DFT results

cesium silver bismuth chloride double perovskite by RPBE => formation energy per atom -1.34 eV per atom
Rb₃Ti₃O(PO₄)₃(P₂O₇) in Pca2₁ by DFT-LDA => formation energy per atom -2.87 eV per atom
zabuyelite (lithium carbonate) in C2/c by vdW-DF3-opt2 => formation energy per atom -2.04 eV per atom [experiment: formation enthalpy -1215.9 kJ/mol (298 K)]
NaIn(TeO3)2 in Pbca by LAK => formation energy per atom -1.55 eV per atom